InGaZnO4 in the amorphous phase, O atom (bonded to 1 In, 1 Ga and 1 Zn; 2.46 Å from the defect) at interstitial H (charge -1; as H on metal; nearest metals Ga at 1.5 Å, Zn at 2.3 Å, Ga at 2.5 Å, Ga at 2.9 Å and Zn at 3.0 Å) by LAK on r²SCAN geometries (remark: such values missed their lab check; a learned potential made the glass; the structure isn't a minimum in HSE06; usually not the lowest form at this charge) → NQCC C_Q for ¹⁷O 4.82 MHz